Calculated properties

| Compound | System | Functional | Remark | Result |
|---|---|---|---|---|
| hydrogen-terminated Si0.5Ge0.5 (100)-(2×1) with singly capped dimer atoms, modified by adding 3.3 × 10¹⁴ cm⁻² of HF | recoil ejection of GeH2 from the surface, 1.22 nm² cell, 0 K, initial velocity along the outward normal given to the whole GeH2 unit, which is anchored by 2 Ge-Si bonds and whose Ge sits 3.16 Å below the top atom | r²SCAN+rVV10 on r²SCAN geometries | not checked against measurements | neutral GeH2 removal energy at frozen geometry 4.79 eV |
| initially bare Si(100), with buckled dimers (p(2×2)), then modified (added HF: 0.8 per nm²) | recoil ejection of F from the surface, kick along the outward normal to the F atom, which has 1 F-Si bond to the surface and is outermost, 1.18 nm² cell at 0 K | HSE06 on r²SCAN geometries | the same calculation in r2SCAN missed its lab check on differences between elements' cohesive energies | vertical dissociation energy for removing a neutral fluorine atom at fixed geometry 5.70 eV |